DFT results

## monoclinic AgCrO2 (silver chromite) in C2/m, -2% equibiaxial strain in (100)
PBEsol results
remark: doubtful
hole mass (harmonic mean over directions): 0.922 m_e

## orthorhombic RuNiSi2 in Pmn2_1
PBE results
density: 6.894 g/cm³
mean distance to the nearest neighbour: 2.353 Å
lattice constant a: 3.048 Å
lattice constant b: 5.463 Å
lattice constant c: 6.247 Å
mean distance from the Ru site to its 10 nearest neighbours: 2.596 Å

## Ge3Si5 in P3m1, -1% biaxial strain in the (0001) plane
PET-MAD-S 1.6 (machine-learned potential) results
remark: without LO-TO splitting
top optical phonon: 496 cm-1

## orthorhombic Eu2PbBi2 in Ibam
PBE+U results
volume: 40.0 Å³/atom